## CuPbSrO$_{3}$ [C2/c]
vdW-DF-cx results
remark: doubtful: it includes the strain energy of another functional's geometry
mixing energy relative to Sr$_{2}$CuO$_{3}$ and Pb$_{2}$CuO$_{3}$ in the Immm structure: -17.99 meV atom⁻¹